{"compound": "alpha-quartz O2Si", "space_group": "P3221", "system": "P-O pair (P_Si–O_i), charge 0, spin 1/2, about C2 symmetry, nucleus: Si with 4 O at 1.61 Å, 3.39 Å from the atom with the most spin", "method": "r²SCAN on HSE06 geometries", "net spin on the atom (in its Voronoi cell) [electrons]": 0.000}
{"compound": "zincblende InP", "space_group": "F-43m", "system": "substitutional W on the In site (WIn), charge +1, 2 unpaired electrons, no free-carrier scattering, 1e20 defects/cm³", "method": "PBEsol (partly with r²SCAN force constants) + T-matrix and Boltzmann transport", "remark": "the same calculation in r2SCAN missed its lab check on dopants that give free carriers; leaves out scattering by the defect's spin or reorientation", "mean phonon-defect scattering rate from the mass change alone (0.5 THz) [ns⁻¹]": 0.024, "mean phonon-defect scattering rate from the mass change alone (1 THz) [ns⁻¹]": 0.81, "mean phonon-defect scattering rate from the mass change alone (1.5 THz) [ns⁻¹]": 22, "mean phonon-defect scattering rate from the mass change alone (2 THz) [ns⁻¹]": 14, "mean phonon-defect scattering rate from the mass change alone (3 THz) [ns⁻¹]": 1.7}
{"compound": "hydroxylated (111) surface of MgO with 13.1 bridging OH nm⁻²", "system": "reaction O-H* + MgCp2 → O-Mg(C5H5)* + CpH (first ligand exchange), 0.91 nm² cell", "method": "r²SCAN+rVV10", "zero-point correction to the adsorption energy before reaction [eV]": 0.01, "zero-point correction to the reaction energy (from the separated reactants to the separated products) [eV]": -0.01}
{"compound": "gaseous AlMe(NEt2)", "system": "name: (diethylamido)(methyl)aluminium", "method": "ωB97M-V without VV10//ωB97X-D3(BJ)", "dipole moment [D]": 0.58}